First-principles data

With HSE06 hybrid DFT, we obtain for a rhodium-for-bismuth substitution in rhombohedral bismuth telluride a d_min(Rh–Te), q = 0 of 2.67 Å and a Rh dopant offset from the lattice site at q = 0 of 0.36 Å.